{"compound": "monoclinic NbMo3S3Se5", "space_group": "#8", "system": "bismuth-for-selenium substitution (site 3 of 5), 1 out of 10", "method": "DFT (LDA)", "remark": "doubtful: it includes the strain energy of another functional's geometry", "substitutional energy [eV]": 1.99}
{"compound": "MgCd3Te4", "space_group": "Amm2", "system": "As substituting for Te (next to 2 Cd and 2 Mg), 1 in 16", "method": "DFT (r2SCAN)", "substitutional energy [eV]": 1.90}
{"compound": "tetragonal LaZrSi", "space_group": "#129", "system": "hafnium-for-zirconium substitution, 1 out of 8", "method": "optPBE-vdW", "remark": "doubtful: it includes the strain energy of another functional's geometry", "substitutional energy [eV]": 0.15}
{"compound": "rhombohedral ordered In0.75Al0.25Sb", "space_group": "#160", "system": "silicon-for-antimony substitution (site 4 of 4), 1 out of 16", "method": "DFT (r2SCAN)", "substitutional energy [eV]": 1.20}
{"compound": "rhombohedral Mg2Cu3Ge", "space_group": "#166", "system": "silicon-for-germanium substitution, 1 out of 4", "method": "PET-MAD-S 1.6 (machine-learned potential)", "substitutional energy [eV]": -0.26}
{"compound": "orthorhombic KHgC2N2I", "space_group": "#63", "system": "gallium-for-mercury substitution, 1 out of 6", "method": "SOGGA11", "remark": "doubtful: it includes the strain energy of another functional's geometry", "substitutional energy [eV]": 0.55}
{"compound": "Nb", "system": "substitutional antimony, 1 out of 54", "method": "PET-OMat-S (machine-learned potential)", "substitutional energy [eV]": -0.82}
{"compound": "cubic Zr4Co7Ge6", "space_group": "#229", "system": "silver-for-zirconium substitution, 1 out of 8", "method": "PET-OMAD-S (machine-learned potential)", "substitutional energy [eV]": 3.10}